{"compound": "Y4RuAl", "space_group": "C2/c", "method": "r2SCAN", "real part of the dielectric function at 633 nm": -1.0, "imaginary relative permittivity (2nk) at 633 nm": 14}
{"compound": "Y4Ru3Pt", "space_group": "Pmmm", "method": "r2SCAN", "real part of the dielectric function at 633 nm": -4.0, "imaginary relative permittivity (2nk) at 633 nm": 12}
{"compound": "W2N", "space_group": "P6_3/mmc", "method": "r2SCAN", "real part of the dielectric function at 633 nm": 4.7, "imaginary relative permittivity (2nk) at 633 nm": 20}
{"compound": "LaGaSi", "space_group": "Pmma", "method": "r2SCAN", "real part of the dielectric function at 633 nm": -2.2, "imaginary relative permittivity (2nk) at 633 nm": 19}
{"compound": "AgGa2Al", "space_group": "R3m", "method": "r2SCAN", "real part of the dielectric function at 633 nm": -40, "imaginary relative permittivity (2nk) at 633 nm": 27}
{"compound": "TaW4", "space_group": "I4/m", "method": "r2SCAN", "real part of the dielectric function at 633 nm": -1.8, "imaginary relative permittivity (2nk) at 633 nm": 24}
{"compound": "Na2Au2Si", "space_group": "C2/c", "method": "r2SCAN", "real part of the dielectric function at 633 nm": -5.3, "imaginary relative permittivity (2nk) at 633 nm": 12}
{"compound": "CaNi2Zn9", "space_group": "P6/mmm", "method": "r2SCAN", "real part of the dielectric function at 633 nm": -0.56, "imaginary relative permittivity (2nk) at 633 nm": 21}
{"compound": "Li2Ag2Al", "space_group": "C2/m", "method": "r2SCAN", "real part of the dielectric function at 633 nm": -16, "imaginary relative permittivity (2nk) at 633 nm": 7.5}
{"compound": "Pt2GaCrO8", "space_group": "Cmmm", "method": "r2SCAN", "real part of the dielectric function at 633 nm": 6.6, "imaginary relative permittivity (2nk) at 633 nm": 2.4}
{"compound": "ScHfRu", "space_group": "Amm2", "method": "r2SCAN", "real part of the dielectric function at 633 nm": 2.3, "imaginary relative permittivity (2nk) at 633 nm": 23}
{"compound": "Fe5Zn2Ga", "space_group": "I4/mmm", "method": "r2SCAN", "real part of the dielectric function at 633 nm": -6.2, "imaginary relative permittivity (2nk) at 633 nm": 19}